Computed values

the reaction Al(CH3CH(CH2)CH3)Cl* → Al(CH3CH(CH2)CH3)* + Cl* on Al-terminated D023-ZrAl3(110)
functional: rev-vdW-DF2
remark: this method puts whole depositions too far uphill
surface reaction energy ΔE, each adsorbate in its own cell: 0.03 eV

a Ga dangling bond (backed by two As and one O) near the interface of Al2O3 on cation-terminated In0.5Ga0.5As(001), 0.5 Å into the In0.5Ga0.5As from interface 1, the upper cation-terminated (001) face of In0.5Ga0.5As against Al2O3, total charge 0, reaction: among the atoms of Ga-H + HCl, a step that breaks Cl-H and forms In-Cl, Al-O and H-H
functional: RPBE
remark: one path at one site in one model; the H2 is bound to the site; the start is hardly a minimum; the products have a lower arrangement; not checked against measurements
reaction energy ΔEr (EFS − EIS): -0.12 eV

(V_O + H) near the interface of amorphous SiO2 with overlying monoclinic HfO2(001), d = 2.5 Å from interface 1 into m-HfO2
functional: HISS
remark: one site in one model; the passivant doesn't stay bonded at the defect; its depth differs with its charge; not checked against measurements
passivation reaction energy (negative if exothermic) exchanging atoms with H2 molecules (Fermi level at mid-gap of monoclinic HfO2): -0.54 eV

gaseous MoOCl(OMe), name: chloro(methoxo)oxomolybdenum
functional: binary-encounter-Bethe (BEB) theory on G0W0 levels//ωB97X-D3(BJ)
remark: not checked against measurements
σ_ion (total, electron impact, 10 eV): 0.129 Å²
σ_ion (total, electron impact, 12 eV): 0.498 Å²
σ_ion (total, electron impact, 15 eV): 2.13 Å²
σ_ion (total, electron impact, 20 eV): 5.29 Å²
σ_ion (total, electron impact, 30 eV): 9.73 Å²
σ_ion (total, electron impact, 50 eV): 13.5 Å²